Crystal	Symmetry	Case	Method	Remark	ΔE_sub [eV]
Hf2S	P-3m1, trigonal	Hf-site Mo (MoHf), 1 out of 18	TM	doubtful: it includes the strain energy of another functional's geometry	2.21
Mg2HfSnO6	R3, rhombohedral	Hf-site vanadium, 1 out of 4	DFT-PBEsol	-	3.93
post-perovskite MgGeO3	-	Ge-site Ni (NiGe), 1 out of 6	SOGGA11	-	3.25
Tl4Br3At	Cmmm, orthorhombic	Tl-site Pb (PbTl) (next to 2 At and 4 Br), 1 out of 16	DFT-HSE06	doubtful: it includes the strain energy of another functional's geometry	1.60